First-principles data

monoclinic Th3B2C3(110) slab [P2/m, no. 10], film thickness 7.8 Å / r2SCAN / WF 2.6 eV
monoclinic Al2Cu(001) slab [C2/m, no. 12], film thickness 13.5 Å / PBEsol / electronic density of states near the Fermi level (within about 0.2 eV) 0.316 states/eV per atom
Au3TaS2Te2 [Cmm2], Br substituting for S, under -0.8% of biaxial strain in the (010) plane (on the ordered crystal's own axes), 1 in 8 / HSE06 / calculated largest energy gap near the Fermi level 1.150 eV / calculated E_LUMO − E_HOMO 0.021 eV / net spin magnetic moment per cell 1 μB / largest single-site spin moment (m_max) 0.185 μB
HfTiS2Se2 [Pm], neutral S vacancy (next to 2 Hf and 1 Ti), 24-atom cell, from the pure elements / PBE+D3(BJ) / formation energy E_f 3.2 eV